## monoclinic AmNa5P4Ta [Cc]
r2SCAN meta-GGA results
opposite-spin valence band edge below the VBM: 1.16 eV
spin splitting between the conduction band edges: 0.40 eV

## triclinic C16H30NiO6 [P-1]
r2SCAN+rVV10 results
opposite-spin valence band edge below the VBM: 0.16 eV
spin splitting between the conduction band edges: 0.02 eV

## monoclinic Fe4Mn9O24 [Cm]
r2SCAN+U results
opposite-spin valence band edge below the VBM: 0.52 eV
spin splitting between the conduction band edges: 0.07 eV

## monoclinic Na2O6Rh2Zn [C2/m]
r2SCAN meta-GGA results
opposite-spin valence band edge below the VBM: 0.32 eV
spin splitting between the conduction band edges: 1.93 eV

## triclinic Mn2O4V [P1]
r2SCAN+U results
opposite-spin valence band edge below the VBM: 1.18 eV
spin splitting between the conduction band edges: 0.94 eV

## CeCo2CmO6 [P21]
r2SCAN+U results
opposite-spin valence band edge below the VBM: 0.02 eV
spin splitting between the conduction band edges: 0.07 eV

## CeMoO4Cl [P21/c]
r2SCAN+U results
opposite-spin valence band edge below the VBM: 1.80 eV
spin splitting between the conduction band edges: 0.02 eV

## monoclinic F7TiU [P21]
r2SCAN+U results
opposite-spin valence band edge below the VBM: 4.32 eV
spin splitting between the conduction band edges: 0.90 eV

## tetragonal Cs3F8Mo [I-42m]
r2SCAN+U results
opposite-spin valence band edge below the VBM: 1.57 eV
spin splitting between the conduction band edges: 0.42 eV

## monoclinic Br8CeLiSn2 [P2/m]
r2SCAN+U results
opposite-spin valence band edge below the VBM: 0.08 eV
spin splitting between the conduction band edges: 0.81 eV

## monoclinic C12H11Cl2MnN5O [Cc]
r2SCAN+rVV10 results
opposite-spin valence band edge below the VBM: 1.33 eV
spin splitting between the conduction band edges: 0.15 eV

## monoclinic BaBr5KMn [C2/c]
r2SCAN+U+rVV10 results
opposite-spin valence band edge below the VBM: 0.18 eV
spin splitting between the conduction band edges: 0.36 eV

## monoclinic AgCs2S6U2 [C2/m]
r2SCAN+rVV10 results
opposite-spin valence band edge below the VBM: 1.11 eV
spin splitting between the conduction band edges: 0.95 eV

## paramontroseite VO2 [Pnma]
r2SCAN+U results
opposite-spin valence band edge below the VBM: 1.33 eV
spin splitting between the conduction band edges: 0.83 eV

## trigonal K3O8Si2U [P-3m1]
r2SCAN+U results
opposite-spin valence band edge below the VBM: 0.03 eV
spin splitting between the conduction band edges: 0.16 eV

## Fr2ThF7 [C2/c]
r2SCAN meta-GGA results
opposite-spin valence band edge below the VBM: 0.04 eV
spin splitting between the conduction band edges: 6.54 eV

## triclinic C14H16CuN2O6 [P-1]
r2SCAN+rVV10 results
opposite-spin valence band edge below the VBM: 0.52 eV
spin splitting between the conduction band edges: 1.14 eV

## triclinic CsEuO8Te3 [P-1]
r2SCAN meta-GGA results
opposite-spin valence band edge below the VBM: 0.17 eV
spin splitting between the conduction band edges: 3.51 eV

## monoclinic C10H12CuN2O8S2 [P21/c]
r2SCAN+rVV10 results
opposite-spin valence band edge below the VBM: 0.07 eV
spin splitting between the conduction band edges: 1.36 eV

## YAcPuO6 [P-31c]
r2SCAN+U results
opposite-spin valence band edge below the VBM: 0.83 eV
spin splitting between the conduction band edges: 0.70 eV

## rhombohedral F6MnMo [R-3]
r2SCAN+U results
opposite-spin valence band edge below the VBM: 0.03 eV
spin splitting between the conduction band edges: 1.13 eV

## monoclinic Cl6MnNb [C2/c]
r2SCAN+U+rVV10 results
opposite-spin valence band edge below the VBM: 1.32 eV
spin splitting between the conduction band edges: 0.42 eV

## triclinic Tl2Mn(H2P2O7)2·2H2O [P-1]
r2SCAN+U results
opposite-spin valence band edge below the VBM: 1.52 eV
spin splitting between the conduction band edges: 0.01 eV

## pyrochlore In2Mn2O7
r2SCAN+U results
opposite-spin valence band edge below the VBM: 0.00 eV
spin splitting between the conduction band edges: 0.37 eV

## trigonal Br6GaKPa [P-31c]
r2SCAN+rVV10 results
opposite-spin valence band edge below the VBM: 1.41 eV
spin splitting between the conduction band edges: 0.40 eV

## trigonal Br6Ce2Cs [P-31m]
r2SCAN+U results
opposite-spin valence band edge below the VBM: 4.67 eV
spin splitting between the conduction band edges: 0.71 eV

## K4MgPu3O12 [Im-3m]
r2SCAN+U results
opposite-spin valence band edge below the VBM: 1.02 eV
spin splitting between the conduction band edges: 1.11 eV

## Rb3MnF7 [P4/mbm]
r2SCAN+U results
opposite-spin valence band edge below the VBM: 0.00 eV
spin splitting between the conduction band edges: 0.60 eV

## NaBaMoF6 [P312]
r2SCAN+U results
opposite-spin valence band edge below the VBM: 3.18 eV
spin splitting between the conduction band edges: 0.23 eV

## monoclinic Cl6CuU [C2/m]
r2SCAN+U+rVV10 results
opposite-spin valence band edge below the VBM: 0.08 eV
spin splitting between the conduction band edges: 0.33 eV

## monoclinic Br6CeNaTl2 [P21/c]
r2SCAN+U results
opposite-spin valence band edge below the VBM: 1.02 eV
spin splitting between the conduction band edges: 0.85 eV

## trigonal Ce2Cs2S3Te [P3m1]
r2SCAN+rVV10 results
opposite-spin valence band edge below the VBM: 0.97 eV
spin splitting between the conduction band edges: 0.14 eV